Calculated properties

compound  symmetry  case  method  remark  result
low-density a-InGaZnO₄ model with ρ = 4.75 g·cm⁻³  -  Zn atom (bonded to 4 O; 2.89 Å from the defect) at interstitial H (charge -1; as a hydroxyl; nearest metals Zn at 2.3 Å, In at 2.6 Å, In at 2.7 Å, In at 2.8 Å and Ga at 2.9 Å)  LAK on r2SCAN geometries  such values missed their lab check; a learned potential made the glass; metals trap two of the electrons, and in HSE06 such forms are almost never as stable as charge +1; includes a lasting rearrangement of the glass  ⁶⁷Zn NQCC (C_Q) -18.6 MHz
3C-SiC (F-43m) containing 1.8×10²¹ cm⁻³ of substitutional Te_C (3.7% of the C sublattice)  -  periodic array of neutral dopants, at the undoped r2SCAN lattice  r2SCAN meta-GGA  not checked against measurements  average linear lattice expansion if the cell were free to relax 1.258 %; relative change in lattice parameter per unit dopant concentration 7.02 Å^3; calculated lattice-strain component of ΔEg upon doping 0.024 eV
SiO₂(101) (α-cristobalite, single SiOH: 4.9 nm⁻²)  -  Hf atom (bonded to 4 O, and to 2 O of the surface) of intact adsorbed Hf(OMe)4, coverage 0.61 per nm²  PBEsol ΔSCF on r2SCAN+rVV10 geometries  not checked against measurements; less sure for a transition metal in a compound  core-level Hf 4f7/2 binding-energy shift (relative to Hf bonded to 4 O in gaseous Hf(OMe)4) 0.14 eV
H-covered Si(001)-2×1  -  band of the twist of SiH2 bonded to two Si (2 modes per cell) at the reacting site before the step H* + H* → H2(g) (with one atom from each of two neighbouring top atoms that aren't dimerised (SiH-H and SiH-H); each site atom also has an outer H), 2.4 nm² cell  r2SCAN+rVV10  -  minimum harmonic wavenumber among the band's modes 602 1/cm; upper end of the band's harmonic frequency range 606 1/cm
β-Ga₂O₃  -  Fe substituting for Ga, in its lowest form at each charge  HSE06 hybrid DFT  the spin is unsure; not checked against measurements  E(0/+) - E_VBM 0.64 eV; ∂(ε(+1/0) − E_VBM)/∂P 18 meV/GPa; d(EC − ET)/dp, +1/0 level 29 meV/GPa
oxidation of the Si–Ge bond in Si(OSiH₃)(GeH₃)₂-GeH₃ (a cluster model of native-oxide-covered SiGe) by aqueous peracetic acid  -  3 further explicit waters, etchant at 1 mol/L, an alternative to the lowest path found, multistep oxidation  LC-ωPBE-D3(BJ)/SMD//B3LYP-D4  this method missed its lab check; ωB97M-V's barriers for Ge and SiGe are far above those from measured etch rates  activation free energy at 25 °C (largest rise from the reactants or any earlier minimum) 115.5 kJ mol⁻¹
a free-standing (110) film of 8 cation layers cut from polar orthorhombic (Pca21) Hf0.5Zr0.5O2  -  polar axis c, Hf and Zr in alternate planes, with 1 × (O replaced by 2 F) on each face per 37 Å² cell  r2SCAN+rVV10  not checked against measurements  surface energy γ (mean of both faces, relative to the crystal and free HF and H2O at 0 K) 0.6 J/m2; energy with respect to the bulk monoclinic (P21/c) phase and isolated HF and H₂O molecules at 0 K 201.0 meV per cation; ΔE_bulk of the parent phase relative to the m-phase (P21/c) 39.3 meV per cation; ΔE_rxn per O exchanged for 2 F (clean-slab reference, HF consumed, H₂O formed, negative if favored) -3.217 eV; absolute vacuum-level difference between the two surfaces 0.00 eV; IP − IP_bare (each from the bulk valence band edge and averaged over both faces) 2.16 eV
ZnS  F4̄3m, no. 216  1/2[11̄0](111) slip, in the shuffle set, under 2% compressive biaxial strain in the plane  LDA on r2SCAN geometries  not checked against measurements  γus (normal relaxation only) 951 mJ/m²